DFT results

Within HSE06, Ar at an interstitial site (Ar_i) in orthorhombic Sb2S3 (remark: this charge state isn't settled) is found to have a distance from the Ar atom to its nearest neighbour, S (charge 0) of 2.93 Å and a distance from the Ar atom to its nearest neighbour, S (charge -2) of 2.95 Å.